DFT results

GaTaO$_4$ (C2/m, monoclinic) was studied in r2SCAN, where its average bond length from Ta to its 6 closest atoms equals 2.008 Å.
Within r2SCAN, TaNbCr$_4$C$_4$N$_2$ (Imm2, orthorhombic) is found to have an average bond length from Ta to its 6 closest atoms of 2.178 Å.
K$_2$TaNbO$_6$ (Imm2, orthorhombic) was studied in r2SCAN, where its average bond length from Ta to its 6 closest atoms equals 2.004 Å.